r²SCAN+D4 gives SbB₃N₄ (No. 25) a DOS within ~0.2 eV of EF of 0.209 states/eV per atom. r²SCAN+SOC gives LuRu3C (Pm-3m) (+2.4% biaxial strain in the (110) plane) a DOS within ~0.2 eV of EF of 0.644 states/eV per atom. DFT (PBE) predicts that CoRuSi₂ (No. 99) (pressurized to 12 GPa) has a DOS within ~0.2 eV of EF of 0.577 states/eV per atom and a mean Fermi speed of 2.855 10⁵ m/s. vdW-DF-C09 gives Ga2BiCl (P-6m2) a DOS within ~0.2 eV of EF of 0.300 states/eV per atom. DFT (r2SCAN) gives Al2Pt (P4/mmm) a DOS within ~0.2 eV of EF of 0.390 states/eV per atom and a mean Fermi speed of 8.442 10⁵ m/s. DFT (LDA) predicts that Si₂CGe (No. 156) (pressurized to 8 GPa) has a DOS within ~0.2 eV of EF of 0.330 states/eV per atom. optB86b-vdW gives MgPbBi₂ (No. 123) a DOS within ~0.2 eV of EF of 0.497 states/eV per atom and a mean Fermi speed of 9.334 10⁵ m/s. DFT (PBEsol) gives Bi₂MnFeO₆ (No. 146) (+3% equibiaxial strain in (0001), other strain components zero) a DOS within ~0.2 eV of EF of 0.457 states/eV per atom, a spin polarization around the Fermi energy of -85.16 %, a largest single-site spin moment (m_max) of 3.498 Bohr magnetons and a mean in-plane normal stress in the tension-positive convention of 9.312 GPa.